First-principles data

At the PBEsol ΔSCF on r2SCAN geometries level, the lithium–lithium complex (Li_Zn–Li_Zn) in zinc selenide (ZnSe) (charge 0, atom: Li with 3 Se at 2.43 to 2.45 Å, part of the defect) (remark: such values missed their lab check, which had only other elements) shows a Li 1s BE shift referenced to the lithium-on-zinc defect with charge -1 of 1.06 eV.